Calculated properties

Formula & Symmetry & Method & Ga atomic magnetic moment μ(Ga) [μB] & Bi atomic magnetic moment μ(Bi) [μB] \\
\hline
Bi$_{2}$GaSc$_{6}$ & No. 189 & r²SCAN & -0.10 & -0.03 \\